{"compound": "Ba3NF3", "space_group": "P2_1/m, monoclinic", "method": "LDA", "computed minimum direct band gap [eV]": 1.599}
{"compound": "Hf3Zr2Ti2N7", "space_group": "C2/m, monoclinic", "method": "PBEsol", "computed band gap [eV]": 0.0}
{"compound": "KAsF6(010) surface", "space_group": "C2/m, monoclinic", "system": "film 3.8 angstroms in thickness", "method": "r2SCAN+D4", "electron affinity χ [eV]": 2.8}
{"compound": "TiNiSi-type MnCoGe(001) surface", "system": "film 7.0 angstroms in thickness", "method": "PBEsol", "net spin moment [μB per atom]": 1.3}
{"compound": "B4AlSb3As2", "space_group": "Imm2, orthorhombic", "method": "r²SCAN", "computed band gap [eV]": 0.0}
{"compound": "HfZr2NbZn8", "space_group": "Cm, monoclinic", "system": "neutral vacancy on the Zr sublattice (V_Zr) (next to 1 Hf, 12 Zn and 3 Zr), 36-atom cell, chemical potentials of the pure elements", "method": "PBEsol", "defect formation enthalpy ΔH_f [eV]": 1.8}
{"compound": "V3SiC(001) surface", "space_group": "Pnma, orthorhombic", "system": "film 11.1 angstroms in thickness", "method": "rev-vdW-DF2", "remark": "doubtful: the k-mesh, or the interpolation on it, may be too coarse", "vacuum work function [eV]": 4.4}
{"compound": "Lu6AsS4", "space_group": "Cmcm, orthorhombic", "method": "r²SCAN", "unit-cell edge length a [Å]": 3.772, "b-axis lattice constant [Å]": 12.39, "unit-cell parameter c [Å]": 19.33, "mass density [g/cm³]": 9.207, "mean NN distance [Å]": 2.660, "mean As–neighbor distance (8 nearest neighbors) [Å]": 2.961}
{"compound": "RhCo4", "space_group": "P-6m2, hexagonal", "system": "Fe atom occupying a Co lattice site (Fe_Co) (site 1 of 5), 12.5% Fe substitution", "method": "PBEsol", "unit-cell edge length a [Å]": 2.540, "unit-cell parameter c [Å]": 20.24, "average of the 12 shortest interatomic distances from the doping site [Å]": 2.515, "relative change in volume per atom [%]": 0.755}
{"compound": "HfVN2", "space_group": "P4/mmm", "method": "HSE06", "computed band gap [eV]": 0.0}
{"compound": "ZrAg5", "space_group": "P4/mmm", "system": "(110) surface, 4.1 Å film", "method": "r²SCAN", "mean NN distance [Å]": 2.850, "extent of the slab's atomic coordinates along the surface normal [Å]": 2.146, "minimum nearest-neighbour distance [Å]": 2.823}
{"compound": "MgTe", "space_group": "Cmc21", "method": "r²SCAN", "compression modulus [GPa]": 38}